r2SCAN predicts that V2Fe2PtNi3 [I4mm] (on the lattice of Mn2Fe2PtNi3) (remark: doubtful: it relaxed to a cell whose proportions differ from the given one's by over 8%) has a net magnetic moment μ of 1.3 Bohr magnetons per atom.

PBEsol predicts that Ag7Pt2 [I4/mmm] has a formation enthalpy of 0.0 eV/atom.

r2SCAN gives ZrNb2Mn [P4/mmm] (+4.5% uniaxial strain along [110], other dimensions held) a mean nearest-neighbour distance of 2.748 Å, a shortest Nb–neighbor distance in the first coordination shell of 2.641 Å and a longest Nb–X distance (X = first-shell neighbor) of 3.155 Å.

HSE06 predicts that Pb4Si7C [Pm] (remark: doubtful: it includes the strain energy of another functional's geometry) has a formation enthalpy of 0.4 eV/atom.

PBEsol predicts that Ge2SeS3 [Pmc21] (remark: doubtful) has a n at 589 nm of 4.652.

BLYP predicts that CaMgTi4O10 [Amm2] (+1% uniaxial strain along [001]) has a calculated band gap of 2.9 eV.

HSEsol gives Au4CuIn4 [I-42m] a calculated band gap of 0.0 eV.

EAM (force field) predicts that MoNi7 [Fm-3m] (-1.5% biaxial strain in the (001) plane) has a ΔE vs. the undeformed cell of 2.614 meV atom⁻¹ and an average in-plane stress (σ_xx + σ_yy)/2 (tensile > 0) of -2.580 GPa.

MACE-MPA-0 (machine-learned potential) gives Mn5Si2Al [I4/mmm] a mean atomic volume of 11 Å³/atom.

PBEsol gives CoAu7 [I4/mmm] a formation enthalpy of 0.1 eV/atom.

r2SCAN+D3(BJ) predicts that C6H2B2Cl2S4 [P-1] (remark: doubtful) has an electron effective mass of 1.89 mₑ.

LDA gives CaLaIr4As4 [P4/mmm] (+4.5% biaxial strain in the (001) plane) (remark: doubtful) a density of states N(E) averaged over approximately E_F ± 0.2 eV of 0.813 states/eV per atom.

BLYP+D3(BJ) gives C5H5ClIN [P21/m] a calculated band gap of 1.8 eV.

r2SCAN predicts that NiCo3Al4 [P4/mmm] has a density of states N(E) averaged over approximately E_F ± 0.2 eV of 0.545 states/eV per atom, an arithmetic mean of the Voigt and Reuss shear moduli of 92.40 GPa, a polycrystalline Young's modulus (Hill) of 239.1 GPa, a C11 of 300.2 GPa, a C12 of 111.5 GPa and a C13 of 176.3 GPa.

PET-OMat-S (machine-learned potential) gives CaMnAs [P4/nmm] (at 4.5 GPa) an arithmetic mean of the Voigt and Reuss shear moduli of 51.28 GPa, a polycrystalline Young's modulus (Hill) of 128.6 GPa, a C11 of 151.5 GPa, a C12 of 67.59 GPa, a C13 of 58.96 GPa and a C33 of 116.7 GPa.

PET-OMAD-S (machine-learned potential) gives CaPdO3 [P63mc] (remark: doubtful: the cell is unstable against strain in DFT) a C11 of 73.23 GPa, a C12 of 23.68 GPa, a C13 of 15.13 GPa, a C33 of 259.3 GPa and a C44 of -43.32 GPa.

r2SCAN predicts that HfTiNi2Cu2In2 [P-4m2] (P-4m2 order with 100% unlike pairs) has a calculated band gap of 0.0 eV.

r2SCAN gives Sc2In2BN5 [R3m] a hole effective mass (harmonic mean over directions) of 0.718 mₑ.

BEEF-vdW gives NbSn4S8Se2 [P3m1] (+4.5% shear strain between [11-20] and [0001]) a calculated band gap of 0.0 eV.

mBEEF predicts that TiP-type HfAs has a reflectance (589 nm) of 53.42 %, a n at 589 nm of 2.764, a k at 589 nm of 3.093, a n at 193 nm of 1.857 and a k at 193 nm of 2.536.

MACE-MPA-0 (machine-learned potential) predicts that Hf2TiO [Cc] has a softest optical mode frequency at q = 0 (negative if unstable) of 62.52 1/cm.

r2SCAN gives FeMn3Ni3 [R3m] (+1.6% uniaxial strain along [0001], other dimensions held) a mean nearest-neighbour distance of 2.405 Å, a shortest Fe–neighbor distance in the first coordination shell of 2.364 Å and a longest Fe–X distance (X = first-shell neighbor) of 2.526 Å.

rVV10 predicts that Ge2H8N2 [P21/c] (at 2 GPa) (remark: doubtful: two programs disagree under rVV10) has a hole effective mass (harmonic mean over directions) of 3.126 mₑ.

BLYP+SOC predicts that UPtPb [P-62m] has a net magnetic moment μ of 0.8 Bohr magnetons per atom.

r2SCAN gives K2RbAsF6 [Fm-3m] a threshold energy for strong absorption (10 per micrometer) of 4.634 eV, a reflectance (589 nm) of 4.674 %, a n at 589 nm of 1.552, a k at 589 nm of 0.000, a n at 193 nm of 1.233 and a k at 193 nm of 0.049.

r2SCAN gives GaAl6P4As3 [R3m] a calculated band gap of 1.7 eV.

PBEsol+SOC predicts that UFe2P2 [P4/nmm] has a net magnetic moment μ of 0.0 Bohr magnetons per atom.

HSE06+D3(BJ) gives HfTiSe2Te2 [P3m1] a calculated band gap of 0.0 eV.

mBEEF predicts that Fe4PtMn4 [I4/mmm] has a net magnetic moment μ of 3.1 Bohr magnetons per atom.

r2SCAN predicts that SrMg2Au2Pb2 [R-3m] (on the lattice of SrMg2Au2Sn2) has a density of states N(E) averaged over approximately E_F ± 0.2 eV of 0.284 states/eV per atom.

MACE-MPA-0 (machine-learned potential) gives Ti3Co3Si2Ge [P-6] a softest optical mode frequency at q = 0 (negative if unstable) of 96.63 1/cm.

r2SCAN predicts that BaAl2ZrO6 [P21/c] (+2.4% biaxial strain in the (001) plane, other dimensions held) has a hole effective mass (harmonic mean over directions) of 1.571 mₑ, a ΔE vs. the undeformed cell of 12.99 meV atom⁻¹ and an average in-plane stress (σ_xx + σ_yy)/2 (tensile > 0) of 6.501 GPa.